Calculated properties

Task: estimate the HSE06 result for Bi hop at Si(111)/SiO2 (interface model A, ε = -3.8%, path Ge→O→Si⁴⁺, Ge in place of Si³⁺, across bridge 33, θ(Si-O-Si) = 149°).
Answer: formation energy relative to the atom in crystalline Si 1.70 eV and energy change in the hop 5.60 eV